Computed values

| compound | space group | theory | remark | result |
|---|---|---|---|---|
| CsCuCl₂ | Cmcm | HSE06 | - | computed smallest valence-to-conduction band separation at the same k-point 3.50 eV |
| SrSn₄Te₅ | I4/m | HSE06 | - | computed smallest valence-to-conduction band separation at the same k-point 0.98 eV |
| Ca3AsCl3 | Pm-3m | HSE06 | - | computed smallest valence-to-conduction band separation at the same k-point 2.72 eV |
| KAg₂AuO₂ | Ibam | HSE06 | - | computed smallest valence-to-conduction band separation at the same k-point 1.79 eV |
| BaHgBO3 | C2/m | HSE06+D3 | - | computed smallest valence-to-conduction band separation at the same k-point 3.98 eV; crystal density 6.32 g/cm³; E_hull (compound itself excluded from the hull) 56 meV atom⁻¹ |
| DyB₃O₆ (dysprosium metaborate) | C2 | HSE06 | 4f levels left out | computed smallest valence-to-conduction band separation at the same k-point 6.88 eV |
| RbZn2AsTe | I4mm | HSE06 | - | computed smallest valence-to-conduction band separation at the same k-point 1.64 eV; crystal density 5.02 g/cm³; E_hull (compound itself excluded from the hull) 3 meV atom⁻¹ |
| Mn₁₃ZnSi₂₁P | C2 | HSE06 | - | computed smallest valence-to-conduction band separation at the same k-point 0.83 eV |